Simulation summary

We ran DFT-r2SCAN on trigonal W2MoCrN4 (space group P-3m1) (-2% uniaxial strain along [0001]) (remark: doubtful) and found that its a-axis lattice constant is 2.848 Å, its c-axis length is 10.87 Å, its theoretical density is 12.44 g cm⁻³, its mean NN distance is 2.117 Å, its d_min(N–first shell) is 2.078 Å and its largest N–ligand distance in the first coordination shell is 2.214 Å.

We ran DFT-PBE on triclinic Y4MnCuTi2O12 (space group P-1) (-3% biaxial strain in the (001) plane) and found that its a-axis lattice constant is 5.174 Å, its unit-cell parameter b is 5.592 Å, its c-axis length is 7.864 Å, its theoretical density is 5.566 g cm⁻³, its mean NN distance is 2.002 Å and its d_min(Mn–first shell) is 1.899 Å.